First-principles data

| crystal | symmetry | case | functional | remark | surface energy [J/m²] |
|---|---|---|---|---|---|
| EuGe2-type CaSi₂(112̄0) surface | P3̄m1, #164 | 5.8 Å film | PBEsol | doubtful: it includes the strain energy of another functional's geometry | 1.0 |
| Al₂GaN₂As(100) surface | P2₁, #4 | 10.3 Å film | MACE-MPA-0 (machine-learned potential) | - | 0.6 |
| ScIn₃C₃ (scandium indium carbide) | P6̄m2, #187 | (112̄0) slab, 3.8 Å film | PET-OMat-S (machine-learned potential) | - | 0.4 |
| AlH3 | Pnnm | (010) surface, 7.4 Å film | MACE-MPA-0 (machine-learned potential) | - | 0.3 |
| β-Ge₃N₄(0001) surface | - | 7.7 Å film | LDA | - | 2.4 |
| GeSiO₄(001) surface | P2₁/c, #14 | 4.7 Å film | SCAN | doubtful: it includes the strain energy of another functional's geometry | 1.9 |
| LiVO2 | R-3m | (11-20) surface, 4.1 Å film | r2SCAN | doubtful: it includes the strain energy of another functional's geometry | 1.5 |
| CsCl-type HgLa(110) surface | - | 11.1 Å film | PBE | - | 0.7 |
| Ga₂PAs(112̄0) surface | P3m1, #156 | 3.9 Å film | SevenNet-0 (machine-learned potential) | - | 0.5 |
| WTiO₄ (tungsten titanium oxide) | P2₁/c, #14 | (001) slab, 9.9 Å film | PET-MAD-S 1.6 (machine-learned potential) | - | 1.2 |
| Ca₃CdO₄ (calcium cadmium oxide) | P4/mmm, #123 | (110) slab, 4.8 Å film | PBEsol | - | 0.7 |
| GaSb | I-4m2 | (100) surface, 10.9 Å film | PBEsol | - | 0.4 |
| α-Ga2O3 | R-3c | (0001) surface, 9.0 Å film | BLYP | doubtful: it includes the strain energy of another functional's geometry | 0.9 |
| InGaAs₂ (indium gallium arsenide) | P3m1, #156 | (112̄0) slab, 10.4 Å film | r2SCAN+rVV10 | - | 0.6 |
| InGa2AsSb2 | P3m1 | (11-20) surface, 4.4 Å film | r2SCAN+D4 | doubtful: it includes the strain energy of another functional's geometry | 0.5 |
| Ag-Cu-Al compound AgCuAl₃ | P3m1, #156 | (112̄0) slab, 4.2 Å film | PBEsol | - | 1.0 |